{"compound": "HgZn3O4", "space_group": "Pmn2_1, orthorhombic", "system": "V_O^0, O-rich", "method": "r2SCAN meta-GGA", "formation energy E_f [eV]": 2.4}